DFT results

Si-terminated IrSi(011) slab with Zn substituted at one Si site 1.5 Å below the surface, axes b < a < c
functional: BEEF-vdW on rescaled rev-vdW-DF2 geometries
remark: the same calculation in rev-vdW-DF2 missed its lab check on pure metals
formation energy of substitutional Zn on the Si site (referenced to the elemental solids): 1.71 eV
segregation energy relative to the equivalent site 4.5 Å below the surface (negative if this site is favored): 0.03 eV